Simulation summary

crystal	symmetry	functional	V/N [Å^3/atom]
Na2Mn2PaTe6	C2/m	r²SCAN+rVV10	30.4
Sc3Y2Se6	C2/m	r²SCAN	23.5
Nb5Ru6Cu	Immm	r²SCAN	15.2
C28H28N2Ni2O14	P-1	r²SCAN+rVV10	9.0